When the Ru-Rh compound Ru3Rh (Pm-3m, no. 221) is calculated with HSEsol (remark: doubtful: it includes the strain energy of another functional's geometry), the alloy formation energy referenced to the Fm-3m phases of rhodium and ruthenium is -6.034 meV/atom.